First-principles data

When NaLiCd2I6 (space group Cm) is calculated with r2SCAN+D3(BJ), the E_f is -1.19 eV per atom.
We ran SevenNet-0 (machine-learned potential) on Au2GeS3 (space group Cc) (remark: doubtful: it relaxed to a cell whose proportions differ from the given one's by over 8%) and found that its E_f is -0.12 eV per atom.
When Sc6Cu4AlIn (space group I4/mmm) is calculated with r²SCAN, the E_f is -0.37 eV per atom.
When Mg3Pd2AuGa3 (space group P-62m) is calculated with OFR2 (remark: doubtful: it includes the strain energy of another functional's geometry), the E_f is -0.49 eV per atom.
We ran AM05 on LuTl2InCl6 (space group R3) and found that its E_f is -1.54 eV per atom.
When CoPtAl2 (space group Pmc21) is calculated with r²SCAN (remark: doubtful: the cell's symmetry or starting geometry may have kept it from a lower structure), the E_f is -0.57 eV per atom.
When Cu2AuSn2 (space group P3m1) is calculated with r2SCAN+SOC, the E_f is 0.06 eV per atom.
We ran MS-PBEl on Ir2In3 (space group P-3m1) and found that its E_f is -0.10 eV per atom.
When La2PdCu3 (space group Pmm2) is calculated with SCAN+rVV10 (remark: doubtful: it includes the strain energy of another functional's geometry), the E_f is -0.41 eV per atom.
When Na4BaP2 (space group R-3m) is calculated with PBEsol+D3(BJ), the E_f is -0.56 eV per atom.
When CePdP (space group P63/mmc) is calculated with LDA, the E_f is -1.18 eV per atom.
When Cs2TaOI4Br (space group I4mm) is calculated with SevenNet-l3i5 (machine-learned potential), the E_f is -1.42 eV per atom.
We ran HSE06 on Be2Cd3S3Te2 (space group R3m) and found that its E_f is -0.61 eV per atom.
We ran LDA on Al3NP2 (space group C222) (remark: doubtful: it includes the strain energy of another functional's geometry) and found that its E_f is -0.80 eV per atom.
When NbV3CN3 (space group P3m1) is calculated with PBEsol, the E_f is -1.02 eV per atom.
We ran PET-OMAD-S (machine-learned potential) on Cu2ZnSnSe2Te2 (space group Fmm2) and found that its E_f is -0.25 eV per atom.
When ZrRu4Ga3 (space group P4/mmm) is calculated with r2SCAN+rVV10, the E_f is -0.52 eV per atom.
When YHfRuAg (space group P4mm) is calculated with LDA, the E_f is -0.40 eV per atom.
When Sc8Zr2ZnIn (space group I4/mmm) is calculated with vdW-DF-cx (remark: doubtful: it includes the strain energy of another functional's geometry), the E_f is -0.12 eV per atom.
We ran PBEsol on Nb3CuN (space group Pm-3m) and found that its E_f is -0.44 eV per atom.
We ran PET-MAD-S 1.6 (machine-learned potential) on ZrSi7 (space group Fm-3m) and found that its E_f is 0.32 eV per atom.
When Mo3S5Te (space group P3m1) is calculated with r2SCAN+rVV10, the E_f is -0.66 eV per atom.
We ran r²SCAN on KGaH (space group R-3m) and found that its E_f is -0.25 eV per atom.
When InGa2AsP2 (space group I-4m2) is calculated with WC (remark: doubtful: it includes the strain energy of another functional's geometry), the E_f is -0.29 eV per atom.